crystal  case  theory  remark  photon energy of vertical emission on electron capture at charge +3, if radiative [eV]  E_abs for electron photoemission to the conduction band from q = +2 (vertical) [eV]
baddeleyite-type hafnium dioxide  Ru in an interstitial position (Ru(i)), net spin 1 μB at charge +3 and 2 μB at charge +2  HSE  a lower electronic state was found; the spin is unsure; such energies were too low in their lab check  1.68  5.32